First-principles data

r2SCAN with half a core hole run on low-density amorphous structure of InGaZnO4 at 5.53 grams per cubic centimetre, O atom (neighbours Ga at 1.85 Å (which has 4 O), Zn at 1.87 Å (3 O), Ga at 2.13 Å (5 O), In at 2.28 Å (6 O)), pristine structure from quench run 3, 1 eV line broadening, absolute energy scale set by the measured peak of ZnO (remark: such values missed their lab check; a learned potential made the glass) finished: onset of the O K-edge absorption (where the cross-section reaches 0.25 Mb) = 532.79 eV, centroid of the O K-edge absorption (over 528 to 548 eV) = 539.19 eV, peak energy of the O K-edge absorption (1st of 2 peaks) = 534.5 eV, peak energy of the O K-edge absorption (2nd of 2 peaks) = 538.8 eV
a collision-limit estimate on ωB97M-V//PBE0-D3(BJ) run on the gas-phase reaction Rh(hfac)(CO)2 → Rh(hfac)(CO) + CO, hfac: hexafluoroacetylacetonato (remark: not checked against measurements) finished: log10 of an upper bound on the high-pressure rate constant in s⁻¹ (200 °C) = -3.6, log10 of an upper bound on the high-pressure rate constant in s⁻¹ (300 °C) = 0.2, log10 of an upper bound on the high-pressure rate constant in s⁻¹ (400 °C) = 2.9